F6 In1 Zn1 in R-3, No. 148, +3.6% shear strain between [0001] and [1-100] by PBEsol => density of electronic states g(E) within roughly 0.2 eV on either side of the Fermi level 0.963 states/eV per atom, strain energy Es 1.881 meV atom⁻¹, tangential stress 1.202 GPa
Be1 Cu2 S3 Se1 Sn1 in P1, No. 1 by PBEsol => V/N 19 A^3/atom
Hf3S2SeTe3 in R3, -3% biaxial strain in the (0001) plane by HSE06+D3(BJ) => V/N 24 A^3/atom
Ag1 K1 N2 S6 in R3m, No. 160 by PBEsol => density of electronic states g(E) within roughly 0.4 eV on either side of the Fermi level 0.426 states/eV per atom, max. Γ phonon freq. (computed cell) 843.7 1/cm